Within r2SCAN meta-GGA, the (100) surface plane of LuNi2B2C (I4/mmm) (d_slab = 3.4 Å) (remark: doubtful: it includes the strain energy of another functional's geometry) is found to have a surface energy of 2.40 J/m2.
The (100) surface plane of FeB-type TiSi (d_slab = 12.9 Å) was studied in DFT (PBE) (remark: doubtful: it includes the strain energy of another functional's geometry), where its surface energy equals 2.38 J/m2.
Within r2SCAN meta-GGA, the (001) surface plane of CaBi2 (Cmcm) (d_slab = 9.0 Å) is found to have a surface energy of 0.48 J/m2.
Experimentally, Fe (bcc, Im-3m) has a mean surface energy of 2.1 J/m². Within DFT (PBE), the (001) surface plane of Fe (Fm-3m) (d_slab = 18.7 Å) (remark: doubtful: it includes the strain energy of another functional's geometry) is found to have a surface energy of 3.68 J/m2.
Within MACE-MPA-0 (machine-learned potential), the (001) surface plane of NaCl-type LaSe (d_slab = 9.2 Å) is found to have a surface energy of 0.45 J/m2.
The (100) surface plane of orthorhombic MoGe2 (d_slab = 9.5 Å) was studied in DFT (PBEsol), where its surface energy equals 2.03 J/m2.
Within r2SCAN+D3(BJ), the (110) surface plane of Na3Cl2Br (I4/mmm) (d_slab = 5.7 Å) (remark: doubtful: it includes the strain energy of another functional's geometry) is found to have a surface energy of 0.27 J/m2.
The (100) surface plane of GaAl2As3 (Imm2) (d_slab = 10.2 Å) was studied in DFT-LDA (remark: doubtful: it includes the strain energy of another functional's geometry), where its surface energy equals 0.90 J/m2.
Within DFT (PBEsol), the (11-20) surface plane of In3P2As (P3m1) (d_slab = 10.5 Å) is found to have a surface energy of 0.63 J/m2.
Within LAK, the (001) surface plane of tetragonal BaO2 (I4/mmm) (d_slab = 16.9 Å) (remark: doubtful: it includes the strain energy of another functional's geometry) is found to have a surface energy of 0.38 J/m2.
As measured, the (110) surface of GaAs (F-43m) has a surface energy of 0.87 J/m² ((110) face, fracture energy, fracture experiments). The (110) surface of zinc-blende GaAs (F-43m) (14.2 Å film) was studied in MACE-MPA-0+D3(BJ) (machine-learned potential), where its surface energy equals 0.83 J/m2.
The (101) surface of CsMn2P2 (I4/mmm) (7.4 Å film) was studied in MACE-MPA-0 (machine-learned potential), where its surface energy equals 0.81 J/m2.
The (110) surface plane of YAuPb (F-43m) (d_slab = 4.8 Å) was studied in DFT (PBEsol), where its surface energy equals 1.10 J/m2.
The (010) surface plane of MoPt2-type VNi2 (d_slab = 8.8 Å) was studied in MACE-MPA-0 (machine-learned potential), where its surface energy equals 2.88 J/m2.
The (10-10) surface plane of Ta2NbP3 (P-62m) (d_slab = 14.8 Å) was studied in r2SCAN meta-GGA, where its surface energy equals 2.65 J/m2.
Within PET-MAD-S 1.6 (machine-learned potential), the (110) surface of PtPdAuIn (Pmm2) (4.8 Å film) is found to have a surface energy of 1.06 J/m2.
The (10-10) surface plane of AgCl (P63mc) (d_slab = 3.6 Å) was studied in RPBE+D3 (remark: doubtful: it includes the strain energy of another functional's geometry), where its surface energy equals 0.31 J/m2.
The (10-10) surface of PdTe2 (P-3m1) (3.5 Å film) was studied in optB88-vdW (remark: doubtful: it includes the strain energy of another functional's geometry), where its surface energy equals 0.41 J/m2.
The (001) surface of Al2Cu (P2/m) (13.1 Å film) was studied in DFT-LDA (remark: doubtful: it includes the strain energy of another functional's geometry), where its surface energy equals 1.17 J/m2.
Within rev-vdW-DF2, the (010) surface plane of HfPtSi (Pnma) (d_slab = 3.9 Å) (remark: doubtful: it includes the strain energy of another functional's geometry) is found to have a surface energy of 2.27 J/m2.
The (110) surface plane of LiMg2Ag (Fm-3m) (d_slab = 11.8 Å) was studied in WC (remark: doubtful: it includes the strain energy of another functional's geometry), where its surface energy equals 0.90 J/m2.
The (010) surface plane of Mg3NiC4 (Immm) (d_slab = 10.8 Å) was studied in r2SCAN meta-GGA (remark: doubtful: it includes the strain energy of another functional's geometry), where its surface energy equals 1.22 J/m2.
Within PET-MAD-S 1.6 (machine-learned potential), the (100) surface plane of marcasite-type RuAs2 (Pnnm) (d_slab = 13.6 Å) is found to have a surface energy of 2.10 J/m2.
The (110) surface plane of CoPtAgAl (F-43m) (d_slab = 8.6 Å) was studied in MACE-MPA-0 (machine-learned potential), where its surface energy equals 1.15 J/m2.